DFT results

HSE06 run on h-boron nitride [P6₃/mmc], C–Si defect pair (CB–SiB), in the +1 charge state, C1 point group, lattice fixed at experiment finished: average distance between the defect C atom and 3 neighboring N atoms = 1.360 Å